Computed values

With DFT (r2SCAN), we obtain for the (111) surface plane of Sc2Cu2In in P4/mbm, tetragonal a surface energy σ of 1.4 J m-2. With DFT (r2SCAN), we obtain for the (001) surface plane of Pt2BiS in P4/nmm, tetragonal (remark: perhaps lowered by a distortion) a surface energy σ of 0.2 J m-2. With r2SCAN+rVV10, we obtain for the (100) surface plane of ordered Mg0.5Hg0.125Cd0.25Zn0.125Sb2 in P1, triclinic a surface energy σ of 0.3 J m-2. Calculations on the (11-21) surface plane of OsGaAl in P3112, trigonal with DFT (r2SCAN) yield a surface energy σ of 1.9 J m-2.